First-principles data

the reaction N2H4* → NH2NH* + H* on Mo(110) precovered with 1.7 (CH3)3CN per nm², 1.75 nm² cell by harmonic transition-state theory on optB88-vdW//rev-vdW-DF2 (remark: the same calculation in rev-vdW-DF2 missed its lab check on clean surfaces' barriers) => log10 k_fwd (s⁻¹) at 200 °C 8.4, log10 k_fwd (s⁻¹) at 300 °C 9.2, log10 k_fwd (s⁻¹) at 400 °C 9.7, log10(k_rev/s⁻¹) at 300 °C, per site at unit coverages -3.3